| compound | space group | method | volume [Å³ per atom] |
|---|---|---|---|
| VPd5 | Cmmm | BEEF-vdW | 15 |